First-principles data

compound & space group & system & method & remark & result \\
\hline
MoReS$_4$ & No. 12 & nanosheet, 2-layer stack & optB88-vdW & - & N(E) within ~0.2 eV of E$_F$ 0.521 states/eV per atom \\
ScMnNi2P2 & Pmc21 & (010) surface, 6.9 Å film & DFT-PBE & - & N(E) within ~0.2 eV of E$_F$ 0.625 states/eV per atom; spin polarisation near the Fermi level -15.85 %; largest on-site spin moment 2.879 μ_B \\
CuZn (11-20) & No. 166 & t$_{film}$ = 6.6 Å & PBE+D3 & - & N(E) within ~0.2 eV of E$_F$ 0.377 states/eV per atom \\
SrAl$_4$ & - & (100)-oriented film, ≈9 Å thick, Sr → Ba substitution at the outermost Sr sites & RPBE & doubtful & N(E) within ~0.2 eV of E$_F$ 0.438 states/eV per atom \\